Computed values

Calculations on ZrSn$_2$S$_2$Se$_4$ (space group P3m1, trigonal) with rVV10 yield a computed energy gap of 0.4 eV. With HSE06, we obtain for ScTaAl4 (space group F-43m) a computed energy gap of 0.0 eV. Measurements on unstrained MgTiO3 (geikielite, R-3) find a band gap of 3.7 eV. With DD-r2SCANH, we obtain for LiNbO3-type magnesium titanate (space group R3c, rhombohedral) ((10-10) in-plane biaxial strain of -1%) a computed energy gap of 5.8 eV. Calculations on ordered Mg$_{0.2}$Cd$_{0.4}$Hg$_{0.4}$O (space group P1, triclinic) with HSE06 yield a computed energy gap of 0.8 eV. Calculations on GaAlTe$_2$Se (space group Cmc2$_1$, orthorhombic) with HSE06+D3(BJ) yield a computed energy gap of 1.2 eV. With HSEsol, we obtain for Sc$_2$AgSn (space group Fm-3m, cubic) a computed energy gap of 0.0 eV. In the lab, HfSiO4 (amorphous) shows a band gap of 6.0 eV. With DD-r2SCANH, we obtain for hafnium silicate (space group I4$_1$/amd, tetragonal) a computed energy gap of 8.4 eV. With HSE06, we obtain for PtNiGe (space group P4/nmm) a computed energy gap of 0.0 eV. Calculations on ZnGa$_4$P$_4$S (space group R3m, rhombohedral) ((11-20) in-plane biaxial strain of +0.5%) with optB88-vdW yield a computed energy gap of 1.5 eV. With BEEF-vdW, we obtain for La$_2$Pd$_2$GeAs (space group P-6m2, hexagonal) (under 1 GPa) a computed energy gap of 0.0 eV. Calculations on CdSiF$_6$ (space group R-3, rhombohedral) with HSE06 yield a computed energy gap of 7.5 eV. With HSEsol+SOC, we obtain for Ta$_5$Mo$_3$ (space group P4/mmm, tetragonal) a computed energy gap of 0.0 eV.